DFT results

bixbyite diindium trioxide (Ia3̄) by an optimally tuned hybrid (PBE-based) => tuned short-range Fock exchange fraction α 22.0 %, Wannier spread Ω of the orbital used for tuning 1.40 Å²
hexagonal InGaTeSe (P6̄m2) by an optimally tuned hybrid (PBE-based) => tuned short-range Fock exchange fraction α 31.2 %, Wannier spread Ω of the orbital used for tuning 3.51 Å²